First-principles data

Calculations on BaLu2O6Sr2 [#139] with SCAN+rVV10 yield an orientationally averaged effective hole mass (harmonic average) of 1.645 m₀.

With TASK, we obtain for AsLiNa2Se4 [#82] an orientationally averaged effective hole mass (harmonic average) of 1.116 m₀ and an optical transition energy (median) of 6.514 eV.

Calculations on orthorhombic potassium aluminate with HSE06 (remark: doubtful) yield an orientationally averaged effective hole mass (harmonic average) of 3.765 m₀.

With TASK, we obtain for S2Sb [#12] an orientationally averaged effective hole mass (harmonic average) of 0.357 m₀.

Calculations on C8H14O4 [#1] (P = 2 GPa) with r²SCAN+D3(BJ) (remark: doubtful) yield an orientationally averaged effective hole mass (harmonic average) of 2.861 m₀.

Calculations on C10H4Br2N4S4 [#14] (P = 4 GPa) with LDA yield an orientationally averaged effective hole mass (harmonic average) of 1.012 m₀.

With PBEsol+D3(BJ), we obtain for C18H10F2N2 [#14] (remark: doubtful) an orientationally averaged effective hole mass (harmonic average) of 7.229 m₀.

Calculations on BeSe2Zn [#8] with r²SCAN yield an orientationally averaged effective hole mass (harmonic average) of 0.377 m₀.

Calculations on CdClSbSe2 [#12] with r²SCAN+D3(BJ)-ATM (remark: doubtful) yield an orientationally averaged effective hole mass (harmonic average) of 0.879 m₀.

With PBEsol, we obtain for Au4Ga4TeSe7 [Pm] an orientationally averaged effective hole mass (harmonic average) of 0.454 m₀.

With r²SCAN, we obtain for GeO4W [#52] ((001)-plane biaxial strain: -2%) an orientationally averaged effective hole mass (harmonic average) of 3.110 m₀, a total energy per atom referenced to zero strain of 6.995 meV/atom and a mean in-plane stress σ_∥ (positive = tensile) of -4.015 GPa.

Calculations on Be4NaP3 [#166] with SCAN+rVV10 yield an orientationally averaged effective hole mass (harmonic average) of 0.431 m₀.

Calculations on In2AlAs3 [Imm2] with LDA yield an orientationally averaged effective hole mass (harmonic average) of 0.069 m₀.

Calculations on ordered Ga0.5Al0.5Se [#140] with SCAN+rVV10 (remark: doubtful: the gap is so narrow that the bands may be inverted) yield an orientationally averaged effective hole mass (harmonic average) of 0.389 m₀.

Calculations on Ba2YNbO6 (BYNO) [#225] ((001)-plane biaxial strain: +1.6%) with r²SCAN (remark: doubtful) yield an orientationally averaged effective hole mass (harmonic average) of 1.490 m₀.

Calculations on BaClSbSr [#160] with PBEsol+D3(BJ) yield an orientationally averaged effective hole mass (harmonic average) of 0.475 m₀.

Calculations on beta-cristobalite silica [#122] ([100], [001] shear strain component = +6.75%) with GLLB-SC (remark: doubtful) yield an orientationally averaged effective hole mass (harmonic average) of 2.312 m₀.

With TASK, we obtain for AgAuCaSeSiTe3 [#1] an orientationally averaged effective hole mass (harmonic average) of 0.707 m₀.

Calculations on AlCsS2 [#15] with SCAN yield an orientationally averaged effective hole mass (harmonic average) of 1.901 m₀.

Calculations on Sr3NbN3 [Cmcm] with PBEsol (remark: doubtful) yield an orientationally averaged effective hole mass (harmonic average) of 1.277 m₀.

With TASK, we obtain for LaOBr (lanthanum oxybromide) [#129] an orientationally averaged effective hole mass (harmonic average) of 0.845 m₀.

Calculations on Sr4SeTe3 [Cmmm] (-1.2% uniaxial strain along [100]) with GLLB-SC yield an orientationally averaged effective hole mass (harmonic average) of 0.456 m₀.

With PBEsol, we obtain for GaHfLiPt [#216] an orientationally averaged effective hole mass (harmonic average) of 0.630 m₀, a G_H of 73.73 GPa, a Hill-averaged Young's modulus of 190.1 GPa, a C11 of 202.8 GPa and a C12 of 124.0 GPa.

Calculations on Ba2GaInO5 [#8] ((001)-plane biaxial strain: +0.5%) with mBJ yield an orientationally averaged effective hole mass (harmonic average) of 4.044 m₀.

With PBEsol, we obtain for MgLi2SiS4 [I-42m] an orientationally averaged effective hole mass (harmonic average) of 1.424 m₀, a G_H of 18.57 GPa, a Hill-averaged Young's modulus of 49.09 GPa, a C11 of 68.14 GPa and a C12 of 45.26 GPa.

Calculations on Cs5CuO2Te [#123] with PBEsol (remark: doubtful) yield an orientationally averaged effective hole mass (harmonic average) of 2.103 m₀.

Calculations on C16H11ITe [#1] with r²SCAN+D4 (remark: doubtful) yield an orientationally averaged effective hole mass (harmonic average) of 3.269 m₀.

With PBEsol, we obtain for BaAl4O7 [C2/c] (+2.4% uniaxial strain along [001]) (remark: doubtful) an orientationally averaged effective hole mass (harmonic average) of 1.894 m₀.

With rev-vdW-DF2, we obtain for As2S2Se [#166] (remark: doubtful) an orientationally averaged effective hole mass (harmonic average) of 0.363 m₀.

Calculations on dry ice (carbon dioxide) (P = 3 GPa) with LDA yield an orientationally averaged effective hole mass (harmonic average) of 3.690 m₀.

Calculations on Cl6Na3Sc [#146] with PBEsol+SOC (remark: doubtful) yield an orientationally averaged effective hole mass (harmonic average) of 1.620 m₀.

Calculations on Al3Cu3Se8Si [#81] with MGGAC (remark: doubtful) yield an orientationally averaged effective hole mass (harmonic average) of 1.161 m₀.